DFT results

When MnRuRhGa (R3m) (at 12 GPa) is calculated with r2SCAN, the DOS within ~0.4 eV of E$_F$ is 0.488 states/eV per atom and the maximum local spin moment is 3.495 μB.

We ran r2SCAN on TiNb2WCo2 (I4mm) (+3% biaxial strain in the (001) plane, other dimensions held) and found that its DOS within ~0.4 eV of E$_F$ is 1.097 states/eV per atom, its elastic strain energy is 39.28 meV per atom and its half-trace of the in-plane stress tensor (compression negative) is 13.30 GPa.

We ran LDA on Sc4SiSe2S (Pmmm) and found that its DOS within ~0.4 eV of E$_F$ is 0.423 states/eV per atom.

When Mo$_2$V$_2$STe$_7$ (P3m1) is calculated with LDA, the DOS within ~0.4 eV of E$_F$ is 0.467 states/eV per atom, the DOS spin polarization near E$_F$ is -10.60 % and the maximum local spin moment is 0.947 μB.

When CaZn$_7$O$_{12}$ (Im-3) ((001)-plane biaxial strain: +2%) is calculated with PBEsol, the DOS within ~0.4 eV of E$_F$ is 0.876 states/eV per atom, the elastic strain energy is 4.202 meV per atom and the half-trace of the in-plane stress tensor (compression negative) is 3.309 GPa.

We ran r2SCAN on Pb$_7$Si$_2$C$_3$ (Cm) and found that its DOS within ~0.4 eV of E$_F$ is 0.265 states/eV per atom.

When Ru$_3$Al$_2$Co$_7$ (P3m1) is calculated with BEEF-vdW, the DOS within ~0.4 eV of E$_F$ is 1.071 states/eV per atom, the DOS spin polarization near E$_F$ is -21.23 % and the maximum local spin moment is 1.664 μB.

We ran AM05 on PbO2 (Pnma) (+1.5% biaxial strain in the (010) plane, other dimensions held) (remark: doubtful: the average over energy may be far from the value at the Fermi level itself, and can even change the other way) and found that its DOS within ~0.4 eV of E$_F$ is 0.572 states/eV per atom.

We ran BEEF-vdW on LuSe$_2$ (Pmmn) and found that its DOS within ~0.4 eV of E$_F$ is 0.149 states/eV per atom.

When FeRu$_4$CoAl$_6$ (Amm2) is calculated with rev-vdW-DF2 (remark: not the ground state), the DOS within ~0.4 eV of E$_F$ is 0.714 states/eV per atom, the DOS spin polarization near E$_F$ is -33.76 % and the maximum local spin moment is 1.612 μB.

We ran rev-vdW-DF2 on Ta$_3$MoSe$_8$ (Imm2) (uniaxially strained by +0.5% along [100]) and found that its DOS within ~0.4 eV of E$_F$ is 0.614 states/eV per atom, its elastic strain energy is 0.189 meV per atom and its uniaxial stress (+ tensile, − compressive) is 0.691 GPa.

When InAl$_2$NSb$_2$ (P3m1) (constrained to the InAl$_2$NAs$_2$ lattice) is calculated with LDA, the DOS within ~0.4 eV of E$_F$ is 0.333 states/eV per atom.

When In$_5$AlN$_4$As$_2$ (P3m1) is calculated with WC, the DOS within ~0.4 eV of E$_F$ is 0.152 states/eV per atom.

We ran vdW-DF3-opt1 on LaMnRuP$_2$ (I-4m2) and found that its DOS within ~0.4 eV of E$_F$ is 0.705 states/eV per atom.

When NbSn3SSe7 (P3m1) is calculated with LDA, the DOS within ~0.4 eV of E$_F$ is 0.234 states/eV per atom.

When Pt$_4$NiAg (P4/mmm) (spin-unpolarized) is calculated with r2SCAN, the DOS within ~0.4 eV of E$_F$ is 1.155 states/eV per atom and the ΔE relative to the ferromagnetic (FM) start is 208.3 meV per Ni atom.